Simulation summary

Calculations on a free-standing ZrO₂ slab (parent phase: tetragonal P42/nmc, orientation: (101), cation layers: 6) (indexed on a 3.6 × 3.6 × 5.2 Å cell, bare, doped with 1 Ba for Zr and 1 O vacancy per 45 Å² cell, dopants in the second cation layer) with r2SCAN+rVV10 (remark: not checked against measurements; the k-mesh can miss a band edge) yield an ionisation energy (face near the dopants) of 6.59 eV, an ionisation energy (far face) of 7.16 eV, an electron affinity (face near the dopants) of 2.51 eV, an electron affinity (far face) of 3.07 eV and a computed band gap (counting any surface states) of 4.08 eV.

With rev-vdW-DF2//r2SCAN+rVV10, we obtain for the etch step (*N)2(*NH)SiF + HCl(g) → (*N)(*NH)SiClF + *NH (HCl breaking the Si-N back bond (to *N)) on β-Si3N4(0001) with 6.0 F and 6.0 NH per nm² (1.50 nm² cell) (remark: not checked against measurements) an adsorption energy before reaction (negative if bound) of -0.23 eV, a reaction energy (from the separated reactants to the product) of 1.41 eV and a reaction energy (from the separated reactants to the product, at the best site found) of 0.57 eV.

Calculations on the gas-phase protolysis Ir(CH2CHCHCH2)Cp + HCOOH → Ir(CH2CHCHCH2)(HCOO) + CpH with ωB97X-D3(BJ) yield a Ir-C distance (reacting bond in the first reactant) of 2.19 Å, a Ir-C Mayer bond order (reacting bond in the first reactant) of 2.16, a Hirshfeld charge on the Ir in the first reactant of 0.15 e, a H-O distance (reacting bond in the second reactant) of 0.97 Å and a H-O Mayer bond order (reacting bond in the second reactant) of 0.95.

With B3LYP-D4/C-PCM with no outer waters, we obtain for [Sr(C₂HO₄)(H₂O)₆]⁺ in aqueous solution (dodecahedral, singlet, ligand bound by 2 carboxyl O, protonated at carboxyl O; ligand, in any protonation state: oxalate) a highest harmonic wavenumber of 3852 cm-1.

With r²SCAN, we obtain for a Si dangling bond (backed by one Ge, one O and one Si) near the interface of HfO₂/SiO₂ on Si₀.₇₅Ge₀.₂₅(001) strained to Si (0.6 Å into the Si0.75Ge0.25 from interface 1, the upper (001) face of Si0.75Ge0.25 against SiO2, total charge 0, reaction: Si• + H2O → Si-OH + H) (remark: one path at one site in one model; the released atom ends up bonded, not free; an end point may not be fully relaxed; the products have a lower arrangement; not checked against measurements) an energy of the final state relative to the neutral dangling bond alone and H2O in the gas of -0.38 eV.

With r²SCAN, we obtain for a Zn atom (bonded to 4 O; to 5 O without the defect; 3.86 Å from the defect) at an O vacancy (charge +2; the missing O was bonded to 3 Ga; nearest metals Ga at 2.3 Å, Ga at 2.3 Å, Ga at 2.9 Å, Zn at 3.0 Å and Ga at 3.0 Å) in amorphous In-Ga-Zn oxide (In:Ga:Zn = 1:4:1) (remark: not checked against measurements; a learned potential made the glass; includes a lasting rearrangement of the glass; without the cell's charged background, about 0.2 eV higher per unit of positive charge; with the core hole its sign may differ) an initial-state Zn 1s binding-energy shift (relative to its element's mean in the defect-free film) of 0.24 eV and an initial-state Zn 1s binding-energy shift (relative to the same atom without the defect) of 0.28 eV.

With r2SCAN on HSE06 geometries, we obtain for the Mg_Al–Hf_Al complex in theta-alumina (charge +1, spin 1/2, on the Al site with 6 O at a mean 1.93 Å and the Al site with 6 O at a mean 1.93 Å, about C1 symmetry) (remark: HSE06, which gave the structure, may spread the hole too far) a net spin on all the Al atoms of -0.02 electrons, a net spin on all the Hf atoms of 0.00 electrons, a net spin on all the Mg atoms of 0.00 electrons and a net spin on all the O atoms of 1.02 electrons.

Calculations on the Si_Hf–La_Zr complex in ordered Hf₀.₅Zr₀.₅O₂ (space group Pc, no. 7) (polar orthorhombic phase, Hf and Zr in alternate (001) planes, charge 0, spin 1/2, about C1 symmetry, nucleus: Hf with 7 O at 1.99 to 2.25 Å, 1.99 Å from the atom with the most spin) with PBEsol on HSE06 geometries (remark: a lower, rearranged state exists) yield a net spin on the atom (in its Voronoi cell) of -0.010 electrons.

With r²SCAN, we obtain for an O atom (bonded to 1 In and 2 Ga; 2.70 Å from the defect) at an O vacancy with one H 3.9 Å away (charge -1; as H on metal; the missing O was bonded to 2 In and 1 Zn; the metals nearest to the vacant site are Ga at 1.1 Å, Zn at 1.8 Å, Zn at 2.0 Å, In at 3.3 Å and Zn at 3.4 Å) in amorphous oxide with a metal composition of In:Ga:Zn = 3:1:1 (remark: not checked against measurements; a learned potential made the glass; it may ionize in a larger cell; metals trap two of the electrons, and in HSE06 such forms are almost never as stable as charge +1; without the cell's charged background, about 0.2 eV higher per unit of positive charge; with the core hole its sign may differ) an initial-state O 1s binding-energy shift (relative to its element's mean in the defect-free film) of -0.10 eV and an initial-state O 1s binding-energy shift (relative to the same atom without the defect) of -0.62 eV.

With PBE0-D3(BJ)//ωB97X-D3(BJ), we obtain for the gas-phase ligand exchange YCl3 + AlH(CH3)2 → YHCl2 + Al(CH3)2Cl (remark: not checked against measurements) a reaction enthalpy at 298 K of 59.8 kJ/mol.

Calculations on gaseous SnI3 (name: tin triiodide) with binary-encounter-Bethe (BEB) theory on G0W0 levels//ωB97X-D3(BJ) (remark: not checked against measurements) yield a total electron-impact ionization cross section at 70 eV of 20.5 Å², a total electron-impact ionization cross section at 100 eV of 18.4 Å², a total electron-impact ionization cross section at 200 eV of 13.1 Å², a total electron-impact ionization cross section at 500 eV of 7.05 Å² and a total electron-impact ionization cross section at 1000 eV of 4.12 Å².

Calculations on gaseous SnF3I (name: trifluoroiodotin) with G0W0@ωB97X-D3(BJ)//ωB97X-D3(BJ) (remark: not checked against measurements) yield a binding energy of occupied level 2 (counted from the highest, with levels of like energy grouped) of 13.4 eV, a binding energy of occupied level 3 (counted from the highest, with levels of like energy grouped) of 15.0 eV, a binding energy of occupied level 4 (counted from the highest, with levels of like energy grouped) of 15.3 eV, a binding energy of occupied level 5 (counted from the highest, with levels of like energy grouped) of 15.8 eV, a binding energy of occupied level 6 (counted from the highest, with levels of like energy grouped) of 16.3 eV and a binding energy of occupied level 7 (counted from the highest, with levels of like energy grouped) of 18.7 eV.